r²SCAN+rVV10 predicts that the reaction GeH3* → GeH2* + H* (decomposition of an adsorbed fragment; the group's H moves to a surface Si atom that is bonded to its site, and its Ge atom bonds to a surface Si atom that is bonded to its site) at neighbouring atoms of two dimers in one row (Si-GeH3 and Si-H) on (001)-(2×1) surface of Si, clean away from the reaction site (A = 2.36 nm² per surface cell) (remark: a state with two lone dangling bonds may have a lower, spin-polarized form; the path was followed in a higher electronic state) has a zero-point energy correction to the reaction energy of 0.01 eV.